First-principles data

The (131) surface of Co3Ga2Ge [Cmmm] was studied in DFT (r2SCAN), where its surface energy equals 1.34 J/m2. the Cs2PbZnO4 (2 1 3) surface [I-4] was studied in DFT (r2SCAN) (remark: may be polar), where its surface energy equals 0.59 J/m2. the ReCoB (2 1 0) surface [Pnma] (spin-paired calculation) was studied in DFT (r2SCAN), where its surface energy equals 2.91 J/m2. the GaAlN2 (0 1 0) surface [Pmc2_1] was studied in DFT (r2SCAN), where its surface energy equals 1.93 J/m2. The (210) surface of MgSnN2 [Pna21] was studied in DFT (r2SCAN), where its surface energy equals 1.87 J/m2. the 1T-FeTe2 (0001) surface [P-3m1] was studied in r²SCAN+rVV10, where its surface energy equals 0.29 J/m2. The (111) surface of AgScF6 [Fm-3m] was studied in DFT (r2SCAN) (remark: may be polar), where its surface energy equals 0.57 J/m2. the Zr2Nb2C3 (0 0 1) surface [C2/m] was studied in DFT (r2SCAN), where its surface energy equals 2.32 J/m2. Within DFT (r2SCAN), the MgB6H5 (0 1 1) surface [Imma] is found to have a surface energy of 0.24 J/m2. Within r²SCAN+rVV10, the Rb3SbTe4 (0 0 1) surface [Pnma] (remark: may be polar) is found to have a surface energy of 0.30 J/m2. Within DFT (r2SCAN), the Ti12W16C19 (10-17) surface [R3m] is found to have a surface energy of 2.45 J/m2. the SrMn7O8 (21-30) surface [P3m1] was studied in r²SCAN+U, where its surface energy equals 0.87 J/m2. Within DFT (r2SCAN), the CdAs (1 0 0) surface [Pbca] is found to have a surface energy of 0.47 J/m2. Within DFT (r2SCAN), the wurtzite-kesterite Cu2ZnGeS4 (2 3 0) surface is found to have a surface energy of 0.48 J/m2. The (321) surface of Co4ZnGa3 [Im-3m] was studied in DFT (r2SCAN), where its surface energy equals 1.94 J/m2. the Cr2Mn3H5 (3 0 1) surface [C2/m] was studied in DFT (r2SCAN), where its surface energy equals 1.38 J/m2. the Hf3Ti4Fe16In (2 1 1) surface [P-43m] was studied in DFT (r2SCAN), where its surface energy equals 2.53 J/m2. Within DFT (r2SCAN), the PrH3 (1 1 1) surface [Fm-3m] is found to have a surface energy of 0.59 J/m2. Within DFT (r2SCAN), the (101) surface of (ClF6)(BF4) [P4/n] (remark: perhaps lowered by a distortion) is found to have a surface energy of 0.20 J/m2. the Ta3Ru4Ge (1 1 1) surface [Im-3m] was studied in DFT-PBEsol, where its surface energy equals 2.10 J/m2. Within r²SCAN+rVV10, the Sn2TeS (11-26) surface [R-3m] (remark: perhaps lowered by a distortion) is found to have a surface energy of 0.32 J/m2. the Co2RhGa4 (1 0 1) surface [I4/mmm] was studied in DFT (r2SCAN), where its surface energy equals 1.32 J/m2. the Hf3Ta3Bi2 (10-14) surface [R32] was studied in DFT (r2SCAN), where its surface energy equals 1.35 J/m2. the Li6SbH2I (2 1 1) surface [Fm-3m] was studied in r²SCAN+rVV10, where its surface energy equals 0.51 J/m2.